Simulation summary

* CuZnMnSnSe4 in I-4: r2SCAN+rVV10 magnetic moment 0.0 μB per atom